When an In atom (with a share of the trapped electrons; neighbours O at 2.09, 2.19, 2.21 and 2.57 Å; nearest metal In at 2.74 Å; 1.56 Å from the defect) at an O vacancy holding one H (charge -1; as H on metal; the missing O was bonded to 2 In and 1 Ga; nearest metals In at 1.6 Å, In at 2.0 Å, In at 2.9 Å, In at 3.5 Å and Ga at 3.5 Å) in low-density a-InGaZnO4 model with ρ = 5.24 g·cm⁻³ is calculated with HSE06 ΔSCF on r²SCAN geometries (remark: not checked against measurements; a learned potential made the glass; metals trap two of the electrons, and in HSE06 such forms are almost never as stable as charge +1; without the cell's charged background, about 0.2 eV higher per unit of positive charge), the EB(In 3d) − ⟨EB(In 3d, defect-free film)⟩ is -0.29 eV.

When the reaction Ta(N(CH3)2)4(NH)* → Ta(N(CH3)2)3(NH)* + N(CH3)2* on N-terminated ε-TaN(10-11) is calculated with optB88-vdW//rev-vdW-DF2 (remark: the same calculation in rev-vdW-DF2 missed its lab check; no saddle, as the path falls straight to the products), the maximum energy along the proposed reaction path, relative to the adsorbed reactant is 0.25 eV.